First-principles data

[DFT (PBEsol)] AgNi2IO6 (space group R3) (remark: not the ground state; doubtful: the run may have ended in a false, metastable or unconverged electronic or spin state): E_form = -0.42 eV per atom
[DFT (PBEsol)] Zn₂SeTe (space group R3m), 12% unlike-species pairs, R3m ordering: E_form = -0.51 eV per atom
[SevenNet-0 (machine-learned potential)] Ca3SnO5 (space group I4/mcm): E_form = -2.34 eV per atom
[DFT (PBEsol)] Ti₂Co (space group I4/mcm): E_form = -0.29 eV per atom
[DFT (PBEsol)] Cs2MgCdP2 (space group P-4m2): E_form = -0.52 eV per atom
[DFT (r2SCAN)] Ca₂Pt₂Al (space group Immm): E_form = -1.07 eV per atom
[hybrid DFT (HSE06)] Ge₂TiCl₇F (space group Cm) (remark: doubtful: it includes the strain energy of another functional's geometry): E_form = -1.34 eV per atom
[AM05] Mg₂Fe₃Ga (space group R3̄m) (remark: doubtful: it includes the strain energy of another functional's geometry): E_form = 0.00 eV per atom
[MACE-MPA-0 (machine-learned potential)] GeSnO4 (space group C2): E_form = -1.63 eV per atom
[rev-vdW-DF2] Ti₄Se₅S₃ (space group Pm) (remark: doubtful: it includes the strain energy of another functional's geometry): E_form = -1.26 eV per atom
[DFT (LDA)] WHfSSe₂Te (space group P3m1) (remark: doubtful: it includes the strain energy of another functional's geometry): E_form = -0.80 eV per atom
[DFT (r2SCAN)] Ca₅Te₄Se (space group C2/m): E_form = -1.99 eV per atom